| Compound | Space group | Functional | Result |
|---|---|---|---|
| ordered MgGeAs1.5P0.5 | No. 5 | DFT-r2SCAN | optical permittivity ε_opt 9.58; frequency of the lowest Γ-point optical mode 83 1/cm; ω_max(Γ) with LO–TO splitting 381 1/cm; largest principal static dielectric constant 12.12 |
| Cd3Se2S | No. 9 | DFT-r2SCAN | optical permittivity ε_opt 6.20; frequency of the lowest Γ-point optical mode 36 1/cm; ω_max(Γ) with LO–TO splitting 282 1/cm; mean infrared-active phonon frequency 178 1/cm |